First-principles data

r2SCAN meta-GGA predicts that tetragonal Cu3Ca5 in I4/mcm has a Ca 3d projected DOS at the Fermi level (states/eV per Ca atom) of 0.49 and a Cu 3d projected DOS at the Fermi level (states/eV per Cu atom) of 0.050.

r2SCAN meta-GGA gives tetragonal Ga3Sm5 in P4/ncc a Sm 5d projected DOS at the Fermi level (states/eV per Sm atom) of 0.83, a Ga 4s projected DOS at the Fermi level (states/eV per Ga atom) of 0.020 and a Ga 4p projected DOS at the Fermi level (states/eV per Ga atom) of 0.34.

r2SCAN meta-GGA predicts that tetragonal ordered Zr0.5Ti0.5Zn in P4/mmm has a Zr 4d projected DOS at the Fermi level (states/eV per Zr atom) of 0.30, a Ti 3d projected DOS at the Fermi level (states/eV per Ti atom) of 0.32 and a Zn 3d projected DOS at the Fermi level (states/eV per Zn atom) of 0.005.

r2SCAN meta-GGA predicts that monoclinic Zn2Au6Ge in C2/m has an Au 5d projected DOS at the Fermi level (states/eV per Au atom) of 0.078, a Zn 3d projected DOS at the Fermi level (states/eV per Zn atom) of 0.005, a Ge 4s projected DOS at the Fermi level (states/eV per Ge atom) of 0.074 and a Ge 4p projected DOS at the Fermi level (states/eV per Ge atom) of 0.46.